Calculated properties

| formula | symmetry | case | theory | result | experimental value |
|---|---|---|---|---|---|
| CsAg2F5 | I41md | - | r2SCAN | enthalpy of formation -1.69 eV/atom | - |
| PdCl3 | C2/c | - | HSE06 | calculated band-gap energy 1.28 eV | - |
| hexagonal LiSrVO₄ | P6₃ | - | r²SCAN+rVV10 | calculated band-gap energy 4.21 eV | - |
| tetragonal CaMn₂N₂ | I4/mmm | - | r2SCAN | calculated min. direct gap 0.37 eV | - |
| tetragonal YbScAs | I4/mmm | - | r2SCAN | mean atomic volume 22.9 Å³/atom | - |
| 3C-SiC | - | start: r²SCAN | GW (G0W0 from r²SCAN) | calculated band-gap energy 2.57 eV | band gap 2.3 eV (β (cubic, 3C)) |
| monoclinic LuCCl | C2/m | - | r²SCAN+rVV10 | net spin moment 0.00 Bohr magnetons per atom | - |
| orthorhombic YBC₃ | Pmc2₁ | - | PBE | density ρ 4.54 g/cc; energy relative to the most stable decomposition products 283 meV atom⁻¹; atomization energy per atom 6.83 eV/atom; electronic DOS g(E_F) 0.18 per eV per atom | - |